Calculated properties

r2SCAN gives SiO2: α-quartz with 1 N and 3 H added, in charge state +1, structure bfadc3 an energy from the start of -1.42 eV.

PBEsol gives SiC: 4H-SiC with 3 C added and 1 Si removed, structure ba263c an energy from the start of 0.86 eV.

PBEsol predicts that MgO: MgO with 1 B and 2 H added, and 1 Mg removed, in charge state +1, structure 4368c2 has an energy from the start of -3.44 eV.

PBEsol predicts that Si: silicon with 2 N and 1 H added, in charge state +1, structure 4fda42 has an energy from the start of 0.86 eV.

PBEsol predicts that HfO2: monoclinic HfO2 with 1 C and 1 F added, and 3 O removed, in charge state −1, structure a686dc has an energy from the start of -0.81 eV.

PBEsol predicts that Al2O3: the α-Al2O3(0001) surface with 1 Cl, 1 F and 2 H added, and 1 O removed, structure 3cf809 has an energy from the start of 0.07 eV.

PBEsol predicts that GaN: GaN with 1 F, 1 N and 1 Si added, and 1 Ga removed, structure 168b97 has an energy from the start of -0.63 eV.

PBEsol gives C: diamond with 3 C removed, in charge state −1, structure 2f18ed an energy from the start of -1.66 eV.

PBEsol gives Ru: the Ru(0001) surface with 3 N and 2 H added, structure eebe3c an energy from the start of -1.28 eV.

r2SCAN predicts that MoS2: monolayer MoS2 with 1 C added and 2 S removed, structure af882c has an energy from the start of -1.25 eV.

r2SCAN gives TiN: the TiN(001) surface with 1 N, 1 O and 2 H added, structure 775734 an energy from the start of -0.56 eV.

PBEsol predicts that ZrO2: monoclinic ZrO2 with 1 Nb added, and 2 O and 1 Zr removed, in charge state +2, structure af058a has an energy from the start of -0.42 eV.